DFT results

beta-silicon nitride, gold dopant on a silicon site | DD-RSH-CAM | (-2/-3) level relative to the valence band maximum 4.13 eV | (-2/-3) level's depth below the conduction band minimum 2.79 eV
CdSO₄·H₂O in P2₁/c, oxygen interstitial | r2SCAN with HSE06 band edges | number of unpaired electrons per defect of charge +1 1 | number of unpaired electrons per defect of charge 0 0.00 | number of unpaired electrons per defect of charge -1 1 | number of unpaired electrons per defect of charge -2 0.00
Fe3Al in Fm-3m, (111) surface, ending in half a plane of Fe over Fe and Fe | DFT (r2SCAN) | workfunction 3.9 eV
vanadium(V) oxide in C2/m, niobium dopant on a vanadium site | r2SCAN+rVV10 with HSE06 band edges | (+2/0) level relative to the valence band maximum 0.74 eV | (+2/0) level's depth below the conduction band minimum 2.40 eV